First-principles data

| crystal | symmetry | system | method | isomer shift of ¹²¹Sb [mm/s] |
|---|---|---|---|---|
| PdSbSe | P213 | element: Sb | r2SCAN, calibrated | -2.44 |
| Sr3CoSb2O9 | C2/m | - | r2SCAN+rVV10, calibrated | 7.93 |
| Co3Sb4O6F6 | R3 | - | r2SCAN+rVV10, calibrated | -4.77 |
| Li<sub>4</sub>Co<sub>3</sub>Sb<sub>5</sub>O<sub>16</sub> | Cm | - | r2SCAN+rVV10, calibrated | 2.71 |